{"formula": "TaN", "sg": "Fm-3m", "case": "self-supporting film (orientation (110), thickness 0.47 nm), 3 atomic layers, 300 K, current along [001]", "xc": "DFT (r2SCAN)", "remark": "not checked against measurements; magnetic here, unlike the bulk, perhaps spuriously; functionals differ widely on its moments; another spin state competes", "ballistic Landauer conductance per unit width at μ − E_F = -0.2 eV [G₀/nm]": 5.74, "ballistic Landauer conductance per unit width at μ − E_F = -0.1 eV [G₀/nm]": 5.62, "ballistic Landauer conductance per unit width at μ − E_F = +0.1 eV [G₀/nm]": 5.70, "ballistic Landauer conductance per unit width at μ − E_F = +0.2 eV [G₀/nm]": 5.88}